DFT results

r²SCAN+rVV10 run on orthorhombic MoO3, vanadium on the Mo site, doped with 25% vanadium finished: total magnetization of the cell = 1 Bohr magnetons, largest atomic spin magnetic moment = 0.556 Bohr magnetons
PET-OMat-S (machine-learned potential) run on Pd2NiPt3Si4 [Amm2, orthorhombic] finished: ΔHf = -0.49 eV per atom
WC run on BeZnS2 [Pna21], (100) surface, 6.2 Å film finished: ionization energy = 6.35 eV
optB88-vdW run on ZrAuAl2, thin (001)-oriented layer, roughly 13 angstroms thick, using the ordered phase's crystallographic axes finished: near-Fermi-level density of states (DOS, window half-width ≈ 0.2 eV) = 0.696 states/eV per atom
SCAN run on HfZrCGe [P-6m2, hexagonal], neutral Zr vacancy defect, 32-atom supercell finished: near-Fermi-level density of states (DOS, window half-width ≈ 0.4 eV) = 0.297 states/eV per atom
DFT (PBEsol) run on Co3AgCu2 [P3m1, trigonal], (11-20) slab, t_film = 6.4 Å finished: surface energy per unit area = 1.90 J/m2
HSE06 hybrid DFT run on Na3Ca3AlSb4 [P63mc, hexagonal], Bi on the Ca site, substituted fraction x = 1/12 finished: calculated largest Eg near the Fermi energy = 0.517 eV, calculated energy gap between occupied and unoccupied states = 0.000 eV
DFT-LDA run on HfSSe [Cm, monoclinic] finished: calculated minimum vertical band gap = 0.646 eV
r2SCAN meta-GGA run on Cr3Ir [Pm-3n], Ti substituting for Ir, 1 in 8 finished: unit cell dimension a = 4.615 Å, average distance from the dopant site to its 12 nearest neighbors = 2.583 Å, relative change in mean atomic volume = 0.275 %
HSE06 hybrid DFT run on Ti4AlN3 MAX phase, Br on the N site (site 2 of 2), doped with 16.7% bromine finished: calculated energy gap between occupied and unoccupied states = 0.000 eV
HISS run on MgNb2S4 [Pnnm, orthorhombic], (001) slab, t_film = 8.4 Å (remark: doubtful: it includes the strain energy of another functional's geometry) finished: surface energy per unit area = 1.62 J/m2
HISS run on Sc3N2 [P-3m1, trigonal], P on the N site, substituted fraction x = 1/14 finished: near-Fermi-level density of states (DOS, window half-width ≈ 0.4 eV) = 0.314 states/eV per atom
DFT (PBEsol) run on CaVB4 [P6/mmm, hexagonal], (11-20) slab, t_film = 6.1 Å finished: calculated bandgap energy = 0.00 eV
N12-SX run on Rb2TiBr4I2 [C2/m, monoclinic], (010) slab, t_film = 11.2 Å finished: electron affinity (EA) = 4.21 eV
WC run on FePt2Zn [P4/mmm, tetragonal], (110) slab, t_film = 9.8 Å (remark: doubtful: it includes the strain energy of another functional's geometry) finished: surface energy per unit area = 2.27 J/m2
r2SCAN meta-GGA run on Fe5Co2Rh [I4/mmm] finished: compression modulus = 205 GPa
DFT (PBEsol) run on full-Heusler MnCo2Ge, Mo on the Mn site, substituted fraction x = 1/8 finished: near-Fermi-level density of states (DOS, window half-width ≈ 0.4 eV) = 0.497 states/eV per atom, spin polarization near EF = 33.65 %, total magnetization of the cell = 39 Bohr magnetons, largest atomic spin magnetic moment = 3.077 Bohr magnetons
r2SCAN meta-GGA run on CaC2-III, B on the C site (5-fold site), substituted fraction x = 1/16 finished: substitutional energy = 2.62 eV
DFT (PBEsol) run on Pb2Sn3HgTe6 [P-1], neutral Te vacancy (next to 2 Hg, 1 Pb and 3 Sn), 36-atom cell, from the pure elements finished: E_f = 0.75 eV
HSE06 hybrid DFT run on YScIn2N4 [P21/m, monoclinic], (010) slab, t_film = 6.6 Å finished: calculated bandgap energy = 1.21 eV
DFT (PBEsol) run on CoAlF6 [R-3], (10-10) surface, 4.3 Å film (remark: doubtful: the cells may differ in a second way, such as a distortion that only some of them made, so their differences needn't come from the stated change) finished: ionization energy = 8.26 eV
EAM (force field) run on Ni2PtAg5 [Cmmm, orthorhombic] finished: polycrystalline transverse sound velocity = 1.948 km/s, θD from elastic constants = 262.7 K
DFT (PBEsol) run on Ti4P3 [I-43d], neutral N interstitial, 28-atom cell, P-rich finished: E_f = 1.11 eV
rVV10 run on Ge2MnSe4 [R-3m, rhombohedral] finished: near-Fermi-level density of states (DOS, window half-width ≈ 0.4 eV) = 0.485 states/eV per atom, spin polarization near EF = -4.14 %, largest atomic spin magnetic moment = 3.086 Bohr magnetons
DFT (PBEsol) run on CsCrTe2 [R-3m, rhombohedral], (11-20) slab, t_film = 6.2 Å finished: magnetization M = 0.75 μ_B/atom
HSEsol run on B20 PdGa, (001) slab, t_film = 14.6 Å finished: work function Φ = 4.50 eV
DFT (PBEsol) run on Au8InSn2 [C2/m, monoclinic] finished: unit cell dimension a = 15.26 Å, unit-cell edge length b = 4.152 Å, unit-cell parameter c = 6.705 Å, ρ_calc = 15.69 g/cm3, average nearest-neighbor distance = 2.888 Å, ∠(a, c) of the conventional cell = 106.0 deg
r2SCAN meta-GGA run on MgScPt [Pnma, orthorhombic], (001) slab, t_film = 4.1 Å finished: work function Φ = 2.88 eV
DFT-LDA run on Li2ReBr6 [P-31m, trigonal] (remark: not the ground state) finished: largest atomic spin magnetic moment = 2.247 Bohr magnetons
PBEsol+DMFT run on TiW2Al5 [P4/mmm, tetragonal] finished: largest lasting magnetic moment of any d shell in the paramagnetic regime = 0.173 Bohr magnetons, largest equal-time local magnetic moment of any d shell = 1.581 Bohr magnetons
B3LYP run on ordered YAgSe0.5S0.5Te [Cm, monoclinic] (remark: doubtful: it includes the strain energy of another functional's geometry) finished: excess enthalpy over a mechanical mixture of R-3m YAgSeTe and R-3m YAgSTe = 8.738 meV per atom
PET-MAD-S 1.6 (machine-learned potential) run on NbVRu2 [P4/mmm] finished: shear modulus (VRH average) = 52.64 GPa, VRH Young's modulus = 144.7 GPa, elastic stiffness coefficient c11 = 332.2 GPa, elastic stiffness coefficient c12 = 114.6 GPa, elastic stiffness coefficient c13 = 133.3 GPa, elastic stiffness coefficient c33 = 293.9 GPa